r2SCAN+rVV10 predicts that a slab model of the orthorhombic Pca21 HfO2 (110) surface (free-standing, 8 cation layers) (polar along c, each face carrying 3 HCl per 36 Å² surface cell) (remark: not checked against measurements; some molecules are loosely bound and turn easily; sensitive to the arrangement of H) has an interlayer spacing between cation layers 1 and 2 (numbered from the surface with the higher vacuum level) of 1.676 angstrom, an interlayer spacing between cation layers 2 and 3 (numbered from the surface with the higher vacuum level) of 1.987 angstrom, an interlayer spacing between cation layers 3 and 4 (numbered from the surface with the higher vacuum level) of 1.618 angstrom, an interlayer spacing between cation layers 4 and 5 (numbered from the surface with the higher vacuum level) of 2.022 angstrom, an interlayer spacing between cation layers 5 and 6 (numbered from the surface with the higher vacuum level) of 1.603 angstrom and an interlayer spacing between cation layers 6 and 7 (numbered from the surface with the higher vacuum level) of 2.015 angstrom. r2SCAN+rVV10 gives a slab model of the orthorhombic Pca21 Hf0.5Zr0.5O2 (001) surface (free-standing, 6 cation layers) (polar axis: c, ordering: alternate Hf/Zr planes, positive-face adsorbate: F⁻, negative-face adsorbate: H⁺, coverage: 1 of each per 26 Å² cell) (remark: not checked against measurements) a cation sublattice layer spacing L1–L2 (L1 at the positive face of the polarization P) of 2.390 angstrom, a cation sublattice layer spacing L2–L3 (L1 at the positive face of the polarization P) of 2.510 angstrom, a cation sublattice layer spacing L3–L4 (L1 at the positive face of the polarization P) of 2.513 angstrom, a cation sublattice layer spacing L4–L5 (L1 at the positive face of the polarization P) of 2.539 angstrom and a cation sublattice layer spacing L5–L6 (L1 at the positive face of the polarization P) of 2.497 angstrom. r2SCAN+rVV10 predicts that a slab model of the orthorhombic Pca21 ZrO2 (011) surface (free-standing, 8 cation layers) (38 Å² surface cell with 1 × (3 O removed, 2 N substituted in) on each side, polar along [001]) (remark: not checked against measurements; it may have no barrier to the lower form; only metastable) has a cation sublattice layer spacing L1–L2 (L1 at the positive face of the polarization P) of 1.395 angstrom, a cation sublattice layer spacing L2–L3 (L1 at the positive face of the polarization P) of 1.915 angstrom, a cation sublattice layer spacing L3–L4 (L1 at the positive face of the polarization P) of 1.902 angstrom, a cation sublattice layer spacing L4–L5 (L1 at the positive face of the polarization P) of 1.697 angstrom, a cation sublattice layer spacing L5–L6 (L1 at the positive face of the polarization P) of 1.867 angstrom and a cation sublattice layer spacing L6–L7 (L1 at the positive face of the polarization P) of 1.737 angstrom.